MgO [Fm-3m], F on O's site next to a vacancy of Mg, charge -1 by r²SCAN (remark: such values missed their lab check, which had only other elements; the frozen core may make Mg's shifts 10 to 20% too large) => initial-state Mg 2p binding-energy shift from the perfect crystal (mean over 4 atoms 2.4 Å from the defect's centre) -0.05 eV, initial-state Mg 2p binding-energy shift from the perfect crystal (one atom 3.2 Å from the defect's centre) -0.01 eV, initial-state Mg 2p binding-energy shift from the perfect crystal (one atom 3.7 Å from the defect's centre) -0.51 eV, initial-state Mg 2p binding-energy shift from the perfect crystal (mean over 2 atoms 4.4 Å from the defect's centre) -0.60 eV, initial-state Mg 2p binding-energy shift from the perfect crystal (one atom 5.3 Å from the defect's centre) -0.65 eV